Computed values

crystal  space group  case  functional  remark  ε(2+/+) − Ev [eV]  Ec − ε(2+/+) [eV]  ε(+/0) − Ev [eV]  Ec − ε(+/0) [eV]  ε(0/-) − Ev [eV]  Ec − ε(0/-) [eV]
YAl3N4  Cm  Pt on Y's site, an ordered alloy  DD-RSH-CAM  spin-orbit coupling matters here, and is left out; less sure for a partly filled d or f shell  0.90  3.36  1.76  2.49  2.49  1.77